Within r²SCAN, the (110) RbLiZnO2 surface (C2/m) (12.7 Å film) is found to have an ionisation energy of 3.45 eV.
the (110) GaAl2P3 surface (C2221) (10.4 Å film) was studied in GGA-PBEsol, where its ionisation energy equals 5.54 eV.
Within GGA-PBEsol, a 2D sheet of WMo2Se6 is found to have an ionisation energy of 5.29 eV.
A sheet of Sn2HfF8 (C2/m) (2 layers) was studied in rVV10, where its ionisation energy equals 6.61 eV.
Within r²SCAN+D3(BJ), a sheet of Sb2S3 (P21/c) (1 layer) is found to have an ionisation energy of 5.74 eV.
the (110) SrZrO3 surface (C2/c) (11.1 Å film) was studied in HSE, where its ionisation energy equals 5.59 eV.
the (010) Y4N2Te3 surface (C2/m) (8.1 Å film) was studied in HLE16, where its ionisation energy equals 5.15 eV.
A sheet of ZrPtSe4 (C2/m) (2 layers) was studied in r²SCAN+rVV10+SOC, where its ionisation energy equals 5.47 eV.
the (100) InGa4Sb5 surface (I-4) (19.6 Å film) was studied in GGA-PBEsol, where its ionisation energy equals 4.74 eV.
Within HSE, the (100) Ag2CdGeS4 surface (I-42m) (8.4 Å film) is found to have an ionisation energy of 6.51 eV.
Within MS0, the (11-20) GaBP2 surface (P3m1) (7.0 Å film) is found to have an ionisation energy of 5.58 eV.
the (100) GeSi2 surface (P21/m) (11.0 Å film, hydrogen-capped) was studied in TASK, where its ionisation energy equals 4.96 eV.
A sheet of Sb6Se2Te7 (Cm) (2 layers) was studied in mTASK (remark: doubtful), where its ionisation energy equals 4.46 eV.
the (001) K2SbBr5 surface (C2) (15.7 Å film) was studied in LDA, where its ionisation energy equals 5.86 eV.
Within EV93, a 2D sheet of Al2S3 is found to have an ionisation energy of 6.64 eV.
Within HISS, the (010) Sr2GeO4 surface (Fddd) (10.4 Å film) is found to have an ionisation energy of 6.85 eV.
the (110) Sr2PtH6 surface (Cmce) (10.2 Å film) was studied in GGA-PBEsol, where its ionisation energy equals 3.70 eV.
Within LDA, the (100) beta-NaFeO2-type MgSnN2 surface (11.8 Å film) is found to have an ionisation energy of 4.75 eV.
Within r²SCAN, the (11-20) CdHgO2 surface (R-3m) (5.2 Å film) is found to have an ionisation energy of 5.47 eV.
Within r²SCAN, the (311) surface of diamond cubic Si (Fd-3m) (9.8 Å film, hydrogen-capped) is found to have an ionisation energy of 5.14 eV.
the (11-20) LaCuS2 surface (P3m1) (10.1 Å film) was studied in HSE12, where its ionisation energy equals 4.85 eV.
Within rev-vdW-DF2, the (11-20) LiAuH2 surface (R-3m) (11.0 Å film) is found to have an ionisation energy of 5.05 eV.
the (010) Tl4InI5 surface (Immm) (6.9 Å film) was studied in r²SCAN, where its ionisation energy equals 5.23 eV.
the (100) YCuBi2 surface (P4/nmm) (4.5 Å film) was studied in BLYP, where its ionisation energy equals 3.52 eV.